Calculated properties

formula, symmetry, case, functional, remark, result
low-cristobalite SiO₂(101) carrying 4.9 single silanol (≡Si–OH) sites per nm², -, "etch step (*NH)SiF3 + HF(g) → *NH2 + SiF4(g) (HF breaking the last Si-N back bond), A_cell = 1.63 nm²", HSE06-D3(BJ)//r2SCAN+rVV10 with a CCSD(T) cluster correction, not checked against measurements; the reference surface relaxed to a lower form, adsorption energy ΔE_ads of the unreacted species (more negative = more strongly bound) -0.55 eV; reaction energy from separated reactants to separated products -0.38 eV; ΔE_rxn from isolated reactants to adsorbed products (before desorption) -0.68 eV; energy required to desorb the volatile reaction product 0.31 eV
amorphous In-Ga-Zn oxide (In:Ga:Zn = 1:1:2), -, "Zn atom (bonded to 4 O; 2.95 Å from the defect) at an O vacancy (charge +2; the missing O was bonded to 2 In and 2 Zn; nearest metals Zn at 2.3 Å, In at 2.3 Å, In at 2.4 Å, Zn at 2.9 Å and Zn at 3.2 Å)", LAK on r2SCAN geometries, such values missed their lab check; a learned potential made the glass; includes a lasting rearrangement of the glass, ⁶⁷Zn NQCC (C_Q) -31.4 MHz
decomposition of Al(CH₃)₂Cl* to Al(CH₃)Cl* + CH₃* on amidinate-covered Al/Ni-terminated NiAl(110) at 1.2 iPr-amd/nm², -, "1.64 nm² cell, iPr-amd: N,N'-diisopropylacetamidinate", RPBE//rev-vdW-DF2, "the barrier may be too high, as the path starts above the reactants' lowest state; the saddle has no imaginary mode on a rigid slab", transition-state energy relative to the gas-phase reactant 1.46 eV
"indium gallium oxide (amorphous, 1 In per 2 Ga)", -, "In atom (bonded to 6 O; 3.13 Å from the defect) at interstitial H (charge -1; as a hydroxyl; nearest metals Ga at 2.5 Å, Ga at 2.6 Å, In at 2.9 Å, In at 3.1 Å and Ga at 3.3 Å)", LAK on r2SCAN geometries, "such values missed their lab check, which had only other elements; a learned potential made the glass; it may ionize in a larger cell; metals trap two of the electrons, and in HSE06 such forms are almost never as stable as charge +1", QCC C_Q for In-115 227 MHz
"near-interfacial V_O defect with one S atom added, a-La₂O₃ on a-SiO₂", -, "in the amorphous La₂O₃, 1.8 Å away from interface 1", HISS, one site in one model; a metastable level in HSE06; the defect moves or rebonds away from this site; includes a wider rearrangement of the stack; its depth differs with its charge; the same calculation in HSE06 missed its lab check, (+1/0) charge transition level above the VBM of amorphous La₂O₃ 1.77 eV
a-SiC:H with 42 at.% H (modeled as Si₄₀C₄₄H₆₀), -, "reaction Si-C + CH3OH → Si-OCH3 + H-C of one molecule with one Si-C bond, one typical bond, r(Si–C) = 1.86 Å, CN(attacked Si) = 1 H + 3 C, CN(leaving C) = 4 Si, θ at C = 95°, 104°, 109° relative to the bond", r2SCAN+rVV10, this method missed its lab check on reaction energies; the glass is a bond-switching model, "ΔE_rxn (vs. free molecule + empty glass, negative = favourable) 1.16 eV"
"indium zinc oxide (amorphous, 5 In per 1 Zn)", -, "O atom (bonded to 4 In; 2.70 Å from the defect) at an O vacancy (charge 0; the missing O was bonded to 2 In and 2 Zn; nearest metals In at 1.6 Å, Zn at 1.9 Å, In at 2.2 Å, Zn at 2.7 Å and In at 3.8 Å)", HSE06 on r2SCAN geometries, such values missed their lab check; a learned potential made the glass; it may ionize in a larger cell, C_Q(¹⁷O) 2.10 MHz
"gallium zinc oxide (amorphous, 5 Ga per 1 Zn)", -, "O atom (bonded to 3 Ga at 1.82 to 1.95 Å), undefected host, quenched structure no. 7", LAK on r2SCAN geometries, such values missed their lab check; a learned potential made the glass, C_Q(¹⁷O) 4.27 MHz
AlSc, Pm3̄m, "vacancy-mediated Ru diffusion, initial configuration Ru on Sc site plus V(Sc), ground-state pair has Ru shifted to the Al site", r²SCAN, -, Bader charge on Ru at the saddle point -2.88 e; μ(Ru) at the transition state 0 μB; relaxation volume ΔV_rel at the transition state -9.6 Å3; nearest ruthenium-aluminum distance at the transition state 2.58 Å; nearest ruthenium-scandium distance at the transition state 2.65 Å
(0001)-oriented β-Si₃N₄ capped with F and NH at respective areal densities of 6.0 and 6.0 per nm², -, "etch step H(g) → H (on the site's own Si), with the surface's N-Si parted (the first reaction of H• near the Si-N back bond (to *NH) of (*N)2(*NH)SiF), A_cell = 1.50 nm²", RPBE//r2SCAN+rVV10, r2SCAN+rVV10 missed its lab check on barriers; a lower path may exist; another bond may react more easily; semilocal DFT tends to lower or remove radicals' barriers; the saddle may be that of another motion, "Ea (from the adsorbed state) 1.01 eV; ETS (relative to separated reactants) 1.14 eV; backward activation energy Ea,b 0.14 eV; Ea,overall (largest value of later-state energy minus earlier-state energy) 1.14 eV"
"GaN (101̄0) surface, otherwise clean", -, "reaction NH3(g) + CH3* → NH2* + CH4(g) (exchange with a surface group; the molecule's H atom bonds to the surface group's C atom, and the rest of the molecule stays on the surface) at a surface B atom next to N, with an H-terminated N neighbour, 1.32 nm² supercell", transition-state theory on r2SCAN+rVV10, not checked against measurements, "log rate (base 10, s⁻¹ per free site) with the gas at 1 Torr as the initial state, at 700 °C 1.4; log rate (base 10, s⁻¹ per free site) with the gas at 1 Torr as the initial state, at 900 °C 1.7; log rate (base 10, s⁻¹ per free site) with the gas at 1 Torr as the initial state, at 1100 °C 1.9; log10(k/s⁻¹) from the adsorbed state at 700 °C 4.4; log10(k/s⁻¹) from the adsorbed state at 900 °C 6.0; log10(k/s⁻¹) from the adsorbed state at 1100 °C 7.1"
one H₂ molecule on free-standing pristine monolayer 1H-WS₂, -, -, RPBE-D3(0) on r2SCAN+rVV10 geometries, r2SCAN+rVV10 missed its lab check on the few such cases measured, ΔE_ads in the physisorption well (negative when bound) -0.069 eV